Calculated properties

At the r²SCAN+rVV10 level, an unsupported 5-cation-layer ZrO₂ (010) slab cleaved from the centrosymmetric orthorhombic Pbcn phase (indexed on a 5.0 × 5.6 × 5.2 Å cell, bare) (remark: not checked against measurements; the Pbcn crystal isn't quite a minimum; it may have no barrier to the lower form; only metastable) shows a distance between cation planes 1 and 2, counting from the side with the higher vacuum potential of 2.834 Å, a distance between cation planes 2 and 3, counting from the side with the higher vacuum potential of 2.823 Å, a distance between cation planes 3 and 4, counting from the side with the higher vacuum potential of 2.823 Å and a distance between cation planes 4 and 5, counting from the side with the higher vacuum potential of 2.831 Å.

At the r²SCAN+rVV10 level, a substrate-free Hf₀.₅Zr₀.₅O₂ film with a thickness of 8 cation layers, cut parallel to the (110) plane of the polar Pca21 crystal (polar axis c, Hf and Zr in alternate planes, with 1 × (O replaced by NH) on each face per 37 Å² cell) (remark: not checked against measurements) shows an out-of-plane distance between metal-ion layers 1 and 2, numbered from each free surface and averaged over the two of 1.330 Å, an out-of-plane distance between metal-ion layers 2 and 3, numbered from each free surface and averaged over the two of 2.203 Å, an out-of-plane distance between metal-ion layers 3 and 4, numbered from each free surface and averaged over the two of 1.497 Å and an out-of-plane distance between metal-ion layers 4 and 5, numbered from each free surface and averaged over the two of 2.119 Å.

According to r²SCAN+rVV10, a substrate-free HfO₂ film with a thickness of 8 cation layers, cut parallel to the (101) plane of the polar Pca21 crystal (polar axis c, with 1 × (3 O replaced by 2 N) on each face per 36 Å² cell, faces named by its polarization as cut) (remark: not checked against measurements; the film left that phase as it relaxed, and what it became depends on the search) has a distance between cation planes 1 and 2, counting from the positively polarised side of 1.475 Å, a distance between cation planes 2 and 3, counting from the positively polarised side of 1.927 Å, a distance between cation planes 3 and 4, counting from the positively polarised side of 1.934 Å, a distance between cation planes 4 and 5, counting from the positively polarised side of 1.928 Å, a distance between cation planes 5 and 6, counting from the positively polarised side of 1.933 Å and a distance between cation planes 6 and 7, counting from the positively polarised side of 1.928 Å.